LaTaC2 (space group C2/m)
functional: r²SCAN
density: 9.13 g/cm³
energy above competing phases: 73 meV/atom
cohesive energy: 7.20 eV/atom
states at Fermi level: 0.32 per eV per atom

TaVO5 (space group P4/n)
functional: r²SCAN
density: 5.70 g/cm³
energy above competing phases: 26 meV/atom
cohesive energy: 6.64 eV/atom

CoBe3Al2 (space group P4332)
functional: r²SCAN
density: 3.75 g/cm³
cohesive energy: 4.14 eV/atom
states at Fermi level: 0.338 per eV per atom

VCoNi₂ (space group Cmcm)
functional: r²SCAN
density: 8.66 g/cm³
cohesive energy: 4.83 eV/atom
states at Fermi level: 0.599 per eV per atom

NaBH₃ (space group P6₃mc)
functional: r²SCAN
density: 1.24 g/cm³
energy above competing phases: 12 meV/atom
cohesive energy: 3.21 eV/atom

Gd3Co2P5 (space group I4/mmm)
functional: r²SCAN
density: 6.72 g/cm³
energy above competing phases: 117 meV/atom
cohesive energy: 5.00 eV/atom
states at Fermi level: 0.29 per eV per atom

Sc4O4SeS (space group P63/mmc)
functional: r2SCAN+rVV10
density: 4.27 g/cm³
energy above competing phases: 4 meV/atom
cohesive energy: 6.74 eV/atom

CsPaO₃ (space group Cmmm)
functional: r2SCAN+rVV10
density: 7.45 g/cm³
cohesive energy: 6.57 eV/atom